Computed values

Crystal & Space group & Case & Method & Remark & E(+/-) - E_VBM [eV] & E_CBM - E(+/-) [eV] \\
\hline
Sc2Se3 & Fddd & Zn on Sc's site, site 16g at 0.12 0.12 0.04 & hybrid DFT (HSE06) & further charges may be stable & 0.07 & 1.38 \\